{"compound": "Bi2CoAlO6", "space_group": "R3", "method": "r2SCAN+U", "low-frequency dielectric constant": 48.1}
{"compound": "AgIn5Se4S4", "space_group": "P-42m", "method": "r2SCAN and r2SCAN+rVV10", "low-frequency dielectric constant": 10.5}
{"compound": "Na2Y2B2TeO10", "space_group": "P2_1/c", "method": "r2SCAN", "low-frequency dielectric constant": 9.7}
{"compound": "(C4H10N2)(C6H6O2)", "space_group": "P-1", "method": "r2SCAN and r2SCAN+rVV10", "low-frequency dielectric constant": 3.5}
{"compound": "PbSe2", "space_group": "Pa-3", "method": "r2SCAN and r2SCAN+rVV10", "low-frequency dielectric constant": 24.2}
{"compound": "MgCdSe2", "space_group": "Cm", "method": "r2SCAN and r2SCAN+rVV10", "low-frequency dielectric constant": 8.0}
{"compound": "B2O3-II", "method": "r2SCAN", "low-frequency dielectric constant": 6.2, "experiment": "B2O3 (amorphous): static permittivity 3.2 (trace sodium oxide impurity)"}
{"compound": "BaSr3Co4O12", "space_group": "P1", "method": "r2SCAN+U and PBEsol+U", "low-frequency dielectric constant": 17.6}